{"formula": "In2SnBi3", "sg": "P21/m", "xc": "r2SCAN+rVV10", "abs. cross section per particle volume (small sphere in water, 400–700 nm) [μm²/μm³]": 5.9, "abs. cross section per particle volume (small sphere in water, 700–1350 nm) [μm²/μm³]": 1.5}
{"formula": "NbPo2", "sg": "R3m", "xc": "r2SCAN+rVV10", "abs. cross section per particle volume (small sphere in water, 400–700 nm) [μm²/μm³]": 6.3, "abs. cross section per particle volume (small sphere in water, 700–1350 nm) [μm²/μm³]": 3.2}
{"formula": "Zr5InSb2", "sg": "I4/mcm", "xc": "r²SCAN", "abs. cross section per particle volume (small sphere in water, 400–700 nm) [μm²/μm³]": 17, "abs. cross section per particle volume (small sphere in water, 700–1350 nm) [μm²/μm³]": 5.9}
{"formula": "YMg7", "sg": "Fm-3m", "xc": "r²SCAN", "abs. cross section per particle volume (small sphere in water, 400–700 nm) [μm²/μm³]": 17, "abs. cross section per particle volume (small sphere in water, 700–1350 nm) [μm²/μm³]": 3.5}
{"formula": "Ca3Pt4Cd8", "sg": "Fm-3m", "xc": "r²SCAN", "abs. cross section per particle volume (small sphere in water, 400–700 nm) [μm²/μm³]": 29, "abs. cross section per particle volume (small sphere in water, 700–1350 nm) [μm²/μm³]": 4.7}
{"formula": "Y4Pt3Si", "sg": "Pmm2", "xc": "r²SCAN", "abs. cross section per particle volume (small sphere in water, 400–700 nm) [μm²/μm³]": 18, "abs. cross section per particle volume (small sphere in water, 700–1350 nm) [μm²/μm³]": 6.2}
{"formula": "YRh4CuGa2", "sg": "P4/mmm", "xc": "r²SCAN", "abs. cross section per particle volume (small sphere in water, 400–700 nm) [μm²/μm³]": 13, "abs. cross section per particle volume (small sphere in water, 700–1350 nm) [μm²/μm³]": 5.0}
{"formula": "Hf3Ti4TaN8", "sg": "R-3m", "xc": "r²SCAN", "abs. cross section per particle volume (small sphere in water, 400–700 nm) [μm²/μm³]": 52, "abs. cross section per particle volume (small sphere in water, 700–1350 nm) [μm²/μm³]": 1.4}
{"formula": "Mg2NiRuAs2", "sg": "Ibam", "xc": "r²SCAN", "abs. cross section per particle volume (small sphere in water, 400–700 nm) [μm²/μm³]": 14, "abs. cross section per particle volume (small sphere in water, 700–1350 nm) [μm²/μm³]": 9.7}
{"formula": "La2IrPdAg", "sg": "P4/nmm", "xc": "r²SCAN", "abs. cross section per particle volume (small sphere in water, 400–700 nm) [μm²/μm³]": 15, "abs. cross section per particle volume (small sphere in water, 700–1350 nm) [μm²/μm³]": 5.9}
{"formula": "ScZrPd4Ga2", "sg": "P-6m2", "xc": "r²SCAN", "abs. cross section per particle volume (small sphere in water, 400–700 nm) [μm²/μm³]": 15, "abs. cross section per particle volume (small sphere in water, 700–1350 nm) [μm²/μm³]": 7.8}
{"formula": "Zr4SnGeC2", "sg": "P-6m2", "xc": "r²SCAN", "abs. cross section per particle volume (small sphere in water, 400–700 nm) [μm²/μm³]": 14, "abs. cross section per particle volume (small sphere in water, 700–1350 nm) [μm²/μm³]": 6.4}
{"formula": "Mg5Cu2Ga5", "sg": "C2/m", "xc": "r²SCAN", "abs. cross section per particle volume (small sphere in water, 400–700 nm) [μm²/μm³]": 9.5, "abs. cross section per particle volume (small sphere in water, 700–1350 nm) [μm²/μm³]": 3.1}
{"formula": "Ca2AuSi3", "sg": "Fmmm", "xc": "r²SCAN", "abs. cross section per particle volume (small sphere in water, 400–700 nm) [μm²/μm³]": 9.4, "abs. cross section per particle volume (small sphere in water, 700–1350 nm) [μm²/μm³]": 6.7}
{"formula": "BaNbRhAs2", "sg": "I-4m2", "xc": "r²SCAN", "abs. cross section per particle volume (small sphere in water, 400–700 nm) [μm²/μm³]": 13, "abs. cross section per particle volume (small sphere in water, 700–1350 nm) [μm²/μm³]": 5.6}
{"formula": "Sc5MgPd6", "sg": "Immm", "xc": "r²SCAN", "abs. cross section per particle volume (small sphere in water, 400–700 nm) [μm²/μm³]": 33, "abs. cross section per particle volume (small sphere in water, 700–1350 nm) [μm²/μm³]": 4.9}